GeI2 (P63mc): theory against experiment

Lattice constant c. Measurements give 13.33 Å (Cd(OH)Cl type (C27)). Calculations give 13.82 Å with r²SCAN+rVV10.